Simulation summary

crystal & symmetry & theory & result \\
\hline
BiZrHfSb & No. 164 & r2SCAN+rVV10 & Hf-site V$_{zz}$ -7.82 ×10²¹ V/m²; η of the EFG at Hf 0.00; unsigned quadrupole coupling constant (QCC) of Hf 637 MHz; maximum hafnium nuclear quadrupole resonance (NQR) frequency 137 MHz; Zr-site V$_{zz}$ -2.84 ×10²¹ V/m²; η of the EFG at Zr 0.00 \\
MoNbTa & No. 42 & r²SCAN & Ta-site V$_{zz}$ -4.04 ×10²¹ V/m²; η of the EFG at Ta 0.74; unsigned quadrupole coupling constant (QCC) of Ta 310 MHz; maximum tantalum nuclear quadrupole resonance (NQR) frequency 62.5 MHz; Nb-site V$_{zz}$ -1.37 ×10²¹ V/m²; η of the EFG at Nb 0.67 \\